Na2MgPuTe4 (space group P2/m) was studied in HSE06, where its calculated energy band gap equals 0.2 eV.

Within HSE06, monoclinic Ca2YbSbO6 (space group Pc, #7) is found to have a calculated energy band gap of 4.6 eV.